Simulation summary

| Compound | Case | Theory | Remark | Dissociation energy at 0 K [eV] |
|---|---|---|---|---|
| gas-phase dissociation TiCpBr2⁻ → TiBr2 + Cp⁻ | - | ωB97M-V//ωB97X-D3(BJ) | not checked against measurements | 3.90 |
| dissociation of gaseous BiH₂⁺ into BiH and H⁺ | - | ωB97M-V//ωB97X-D3(BJ) | not checked against measurements | 7.45 |
| gas-phase dissociation BMe3⁺ → BMe2⁺ + CH3 | - | ωB97M-V//ωB97X-D3(BJ) | not checked against measurements | 0.56 |
| gas-phase CHCl elimination from C₂HCl₃⁻ yielding CCl₂⁻ | parent molecule: trichloroethylene | ωB97M-V//ωB97X-D3(BJ) | not checked against measurements; a ground state's spin is unsure | 4.59 |